At the OFR2 level, TaW3 in Immm, orthorhombic (remark: doubtful: it includes the strain energy of another functional's geometry) shows a heat of formation of -0.1 eV per atom. According to MACE-MPA-0 (machine-learned potential), ordered Hf0.5Zr0.5SnTe4 in I-4m2, tetragonal (remark: without LO-TO splitting) has a highest optical phonon frequency at Γ of 165 cm⁻¹.